DFT results

HSE06 ΔSCF on r2SCAN+rVV10 geometries predicts that an O atom (in O2; bonded to O, and to Si of the surface) of reacted O2 (turned into CH3O2 (with CH3 from the slab, on Si)) on a-SiO2 (4.1 Si-CH3/nm²) (adsorbed at an areal density of 0.69/nm²) (remark: not checked against measurements; one small patch, and a learned potential made the glass; other products may be lower) has a core-level O 1s binding-energy shift (relative to O bonded to 2 H in gaseous H2O) of -1.53 eV.
CCSD(T)//ωB97X-D3(BJ) gives the gas-phase electron-impact dissociative ionization SiF3(NCO) + e⁻ → NCO⁺ + SiF3 + 2e⁻ (remark: not checked against measurements) a thermochemical threshold energy at 0 K of 17.21 eV.
r2SCAN predicts that an In atom (bonded to 5 O; 3.32 Å from the defect) at an O vacancy (charge +2; the missing O was bonded to 1 In and 2 Ga; nearest metals In at 2.1 Å, Ga at 2.6 Å, Ga at 2.7 Å, Zn at 3.2 Å and In at 3.3 Å) in amorphous 2:1:1 indium-gallium-zinc oxide (remark: such values missed their lab check, which had only other elements; a learned potential made the glass) has a quadrupole coupling C_Q of ¹¹⁵In of 208 MHz and a field-gradient asymmetry η of 0.68.
RPBE//rev-vdW-DF2 gives the reaction Ir(MeCp)(chd)(g) + 9/2 CH3CH(CH3)OH(g) → Ir(s) + 9/2 CH3C(CH3)O(g) + 6 C2H4(g) (chd: 1,3-cyclohexadiene) (remark: this method missed its lab check, putting depositions too far uphill) an electronic reaction energy of 2.18 eV, a reaction free energy with each gas at 1 bar (200 °C) of -2.91 eV, a reaction free energy with each gas at 1 bar (300 °C) of -3.84 eV and a reaction free energy with each gas at 1 bar (400 °C) of -4.76 eV.
scalar-relativistic Hartree-Fock predicts that an isolated system of one neutral neon atom and one neutral rhenium atom (zero of energy at infinitely separated atoms, lowest electronic state obtained) (remark: not checked against measurements; lacks spin-orbit coupling, which matters here) has an interaction energy (2.6 Å apart) of 0.470 eV, an interaction energy (2.8 Å apart) of 0.292 eV, an interaction energy (3 Å apart) of 0.182 eV and an interaction energy (3.25 Å apart) of 0.101 eV.
rev-vdW-DF2 gives SiClF3 adsorbed on Si-terminated NbSi2(10-12) (remark: this method missed its lab check on binding energies) a harmonic free energy of adsorption at 10 Pa (200 °C) of 0.88 eV, a harmonic free energy of adsorption at 10 Pa (300 °C) of 1.11 eV and a harmonic free energy of adsorption at 10 Pa (400 °C) of 1.33 eV.
r2SCAN gives an O atom (bonded to 1 Ga and 2 Zn; 3.12 Å from the defect) at interstitial H (charge -1; as H on metal; nearest metals Ga at 1.8 Å, Zn at 1.8 Å, Zn at 2.0 Å, Ga at 2.7 Å and In at 3.5 Å) in a-InGaZnO4 model prepared by cooling at 270 K/ps (remark: not checked against measurements; a learned potential made the glass; usually not the lowest form at this charge; without the cell's charged background, about 0.2 eV higher per unit of positive charge; with the core hole its sign may differ) an initial-state O 1s binding-energy shift (relative to its element's mean in the defect-free film) of -0.53 eV and an initial-state O 1s binding-energy shift (relative to the same atom without the defect) of -0.04 eV.
optB88-vdW//r2SCAN+rVV10 predicts that the reaction Hf(NMe2)4 → Hf(NMe2)3* + NMe2* (Hf(NMe2)4 = tetrakis(dimethylamido)hafnium) at a full inhibitor layer of bis(dimethylamino)dimethylsilane (bound by SiMe2(NMe2)2 → SiC4H12N* + C2H6N*; 1.3 per nm²) on bare tungsten(110) (supercell area of 1.48 nm²) (remark: not checked against measurements; an unconfirmed saddle; the inhibitors move aside, over an unknown barrier) has a transition-state energy (relative to the separated reactants) of 1.43 eV, an activation barrier (from the adsorbed state) of 2.35 eV and a shift of the transition-state energy by the inhibitor (inhibited less uninhibited surface, each at its best site) of 4.39 eV.
ωB97M-V//ωB97X-D3(BJ) gives gas-phase negative ion formation via e⁻ + OF2 → OF + F⁻ (remark: not checked against measurements) a thermochemical threshold energy at 0 K of -1.69 eV.
PBEsol gives the band of the Si-Si stretch of SiH3 bonded to Si (mixed with the Ge-Si stretch of SiH2 bonded to Ge and Si; one mode per cell) at the reacting site after the step Si2H6(g) → Si2H5* + H* (at two bonded surface atoms (bare Ge and bare Ge)) on otherwise H-covered Ge(110) (1.4 nm² cell) (remark: not checked against measurements; the product may have lower forms) an infrared intensity (per cell, field normal to the surface) of 3.3 km/mol.
CCSD(T)//ωB97X-D3(BJ) gives the reaction Hf(SH)(g) → Hf(g) + SH(g) (remark: not checked against measurements; an atom's spin-orbit lowering may be too small; the neutral has a lower form) a bond dissociation energy at 0 K of 3.81 eV.
DD-PBE0 on HSE06 geometries predicts that substitutional gold adjacent to a hydrogen interstitial in c-silicon (charge 0, spin 1, about Cs symmetry, nucleus: H with 1 Si at 1.69 Å and 1 Au at 1.71 Å, part of the defect, 1.71 Å from the atom with the most spin) (remark: the ground state is unsure) has an isotropic ¹H hyperfine coupling a of -10.3 MHz, an axial ¹H hyperfine coupling b (A∥ = a + 2b) of 1.26 MHz and a net spin on the atom (in its Voronoi cell) of 0.049 electrons.
r2SCAN predicts that the (1 2 0)/(-1 5 0) asymmetric boundary (θ = 60°) in the C54 phase of TiSi2 (with c the longest axis and a the shortest) (remark: not checked against measurements) has a grain boundary energy of 0.94 J/m².
r2SCAN + one-dimensional multiphonon theory with HSE06 coupling predicts that a ruthenium interstitial in wurtzite gallium(III) nitride [P6_3mc, no. 186] (total magnetization (μB): 1 for q = +1, 0 for q = 0, metastable minimum for q = 0) (remark: one charge is never the lowest (negative U); one charge would lose its carrier to a band; from an extrapolated curve; such values missed their lab check badly, and real capture can be far faster) has a direct multiphonon capture cross-section at 300 K (hole capture at charge 0) of 2.7e-23 cm².
ωB97M-V//ωB97X-D3(BJ) gives the gas-phase dissociation SnF2 → SnF + F (remark: not checked against measurements) a bond dissociation energy at 0 K of 5.21 eV.
r2SCAN+rVV10 gives the reaction PH2* + H* → PH* + H2(g) (elimination from an adsorbed fragment; the group's H leaves with the other site's H, and its P atom bonds to that site) at neighbouring atoms of two dimers in one row (Ge-PH2 and Ge-H) on Si(001)-(2×1) with all other surface sites capped by H (surface supercell of 2.36 nm²) (remark: not checked against measurements; a spin crossing wasn't calculated) an activation barrier of 2.11 eV and a reverse barrier (from the adsorbed products) of 0.76 eV.
DD-RSH-CAM predicts that interstitial Co in 3R-MoS2 [R3m] has a distance from the Co atom to its nearest neighbour, S (charge +2) of 2.39 Å and a distance from the Co atom to its nearest neighbour, S (charge +1) of 2.35 Å.
optB88-vdW//rev-vdW-DF2 predicts that the reaction CHC* → C2* + H* on Co/Si-terminated CoSi(100) (remark: the same calculation in rev-vdW-DF2 missed its lab check) has an activation barrier from the adsorbed reactant of 1.00 eV.
harmonic transition-state theory on optB88-vdW//rev-vdW-DF2 predicts that the reaction HiPr-amd* → iPr-amd* + H* on Al/Ni-terminated NiAl(110) (HiPr-amd: N,N'-diisopropylacetamidine, iPr-amd: N,N'-diisopropylacetamidinate) (remark: the same calculation in rev-vdW-DF2 missed its lab check on barriers) has a log10 of the forward rate constant in s⁻¹ (200 °C) of 7.0, a log10 of the forward rate constant in s⁻¹ (300 °C) of 7.9, a log10 of the forward rate constant in s⁻¹ (400 °C) of 8.6, a log10 of the backward rate constant in s⁻¹ (300 °C, per site at unit coverages) of 5.7 and a log10 of the reaction probability per collision from the gas (300 °C) of 0.0.
HSE06 on r2SCAN+rVV10 geometries gives wurtzite AlN with Mg on 12.5% of the cation sites and Hf on 12.5% of the cation sites (stress-free, one quasi-random Al36Mg6Hf6N48 cell) (remark: this method missed its lab check) a computed band gap (counting any defect levels) of 3.29 eV.
r2SCAN+rVV10 predicts that the etch step F2(g) → F (on a further H) + F (on a further N), with the surface's N-H parted, which frees HF (the first reaction of F2 near the Si-N back bond of (*N)3SiF) on non-crystalline Si3N4 with areal densities of 4.3 fluorine atoms/nm² and 4.3 NH groups/nm² (at a site with one N that starts bonded to Si at 1.74, Si at 1.77 and Si at 1.79 Å, 1.16 nm² cell) (remark: its edge-sharing tetrahedra may be unusually reactive; one patch of a glass that a learned potential made; one site of one small amorphous model; the surface is metastable, as it has a lower form) has a change in the cell's outward dipole (with the products adsorbed, from the surface before the step) of -0.49 e Å.
DD-PBE0 on HSE06 geometries predicts that yttrium on the indium site in bixbyite indium(III) oxide [Ia-3, no. 206] (charge +1, spin 1/2, on the In site with 6 O at a mean 2.19 Å, about C2 symmetry, nucleus: Y with 6 O at 2.19 to 2.30 Å, part of the defect, 3.69 Å from the atom with the most spin) has a net spin on the atom (in its Voronoi cell) of 0.000 electrons.
r2SCAN predicts that a Si dangling bond (backed by three O) with added NH2 near the interface of SiO2 on the polar faces of 4H-SiC (in a-SiO2 4.6 Å from interface 1, the Si-face 4H-SiC(0001)/a-SiO2 interface) (remark: one site in one model; the site was built around H, so may be tight; a lower structure may be missing; not checked against measurements) has a passivation reaction energy (negative if exothermic) exchanging atoms with N2 molecules and H2 molecules (Fermi level at mid-gap of 4H-SiC) of -3.20 eV and a passivation reaction energy (negative if exothermic) from NH3, releasing 1/2 H2 (Fermi level at mid-gap of 4H-SiC) of -2.21 eV.
r2SCAN ΔSCF on HSE06 geometries predicts that a Si atom (bonded to 2 O at 1.60 to 1.61 Å and 2 N at 1.69 to 1.73 Å; 0.8 Å into the amorphous SiO2 from the interface) in a stack of model of the nitrided Si(110)–SiO2 interface (remark: atoms' shifts narrowly missed their lab check; one small model of the interface; the frozen core made Si's shifts 12% too large in test molecules; includes this model's interface dipole) has a core-level Si 2p binding-energy shift (relative to the mean line inside the Si) of 2.54 eV.
r2SCAN+rVV10 predicts that wurtzite-structure GaN containing 8.33 at.% zinc and 8.33 at.% titanium relative to total cations ((0001)-oriented film at +2% biaxial strain, single Ga40Zn4Ti4N48 special quasirandom structure) (remark: not checked against measurements) has a static permittivity perpendicular to c (at fixed strain) of 11.09 and a static permittivity along c (at fixed strain) of 12.80.
ωB97M-V/C-PCM//B3LYP-D4 predicts that the reaction of the HF2⁻ anion with Ti(OH)3–OTi(OH)3 (model compound for TiO2) that cleaves the Ti–O linkage in water (1 M etchant, 3 more waters treated explicitly, bond from the metal to the incoming group forms first) (remark: this method missed its lab check; the metal has fewer neighbors than in many solids, so may react far more easily than its film; the metal may hold too few waters; ωB97M-V's barriers on metals are below measured ones; forms with a further bridge, which can be much lower, were left out) has a Gibbs energy barrier at 25 °C (largest rise from the reactants or any minimum reached first) of 49.0 kJ/mol and a log10 of the Eyring rate per bond in s⁻¹ (25 °C, 1 mol/L of etchant) of 4.2.
transition-state theory on optB88-vdW//r2SCAN+rVV10 predicts that a full inhibitor layer of 1,3-diisopropylimidazol-2-ylidene (bound by IiPr → IiPr*) on bare copper(111) (lateral cell area 1.48 nm², 1.3 molecules per square nanometre) (remark: r2SCAN+rVV10 missed its lab check on layers' densities and losses) has a log10 of the rate constant of molecular desorption in s⁻¹ (150 °C) of -6.0, a log10 of the rate constant of molecular desorption in s⁻¹ (250 °C) of -1.4, a log10 of the rate constant of molecular desorption in s⁻¹ (350 °C) of 1.7 and a log10 of the rate constant of molecular desorption in s⁻¹ (450 °C) of 3.9.
r2SCAN+rVV10 predicts that one H2 molecule in sp²-bonded a-BN (transition-state structure in one cell's limiting constriction, whose centre lies 1.6 Å from the nearest atom of the undistorted network, shortest contact 1.50 Å from guest H to host N) (remark: the glass is a bond-switching model; for the intact gas, which may also react with the glass; the gas reacts beyond the saddle) has a Bader charge of the molecule of 0.00 e, a bond length in the molecule of 0.774 Å, a largest displacement of an atom of the glass of 0.26 Å and a strain energy of the glass of 0.61 eV.
r2SCAN gives an O atom (bonded to 2 Ga and 1 Zn; 2.53 Å from the defect) at interstitial H (charge +1; as a hydroxyl; nearest metals Ga at 2.4 Å, Zn at 2.5 Å, Zn at 2.5 Å, Ga at 2.7 Å and Ga at 2.8 Å) in amorphous Ga-Zn oxide (Ga:Zn = 2:1) (remark: such values missed their lab check; a learned potential made the glass) a quadrupole coupling C_Q of ¹⁷O of 5.82 MHz and a field-gradient asymmetry η of 0.46.
CCSD(T)//ωB97X-D3(BJ) predicts that gas-phase negative ion formation via e⁻ + WH4 → WH3 + H⁻ (remark: not checked against measurements) has a thermochemical threshold energy at 0 K of 2.18 eV.
harmonic transition-state theory on optB88-vdW//rev-vdW-DF2 gives the reaction cyclo[C(CH(CH3)2)CH2CH2CH(CH3)CH2CH2]* → cyclo[C(CH(CH3)2)CH2CH2CH(CH3)CH2CH]* + H* on Ru(0001) (remark: the same calculation in rev-vdW-DF2 missed its lab check on barriers) a log10 of the forward rate constant in s⁻¹ (200 °C) of 7.8, a log10 of the forward rate constant in s⁻¹ (300 °C) of 8.7, a log10 of the forward rate constant in s⁻¹ (400 °C) of 9.4 and a log10 of the backward rate constant in s⁻¹ (300 °C, per site at unit coverages) of 1.4.
r2SCAN-D4//ωB97X-D3(BJ) predicts that ZrCl3(NCO) → ZrCl3 + NCO (gas phase) (remark: not checked against measurements) has a bond dissociation energy at 0 K of 4.97 eV.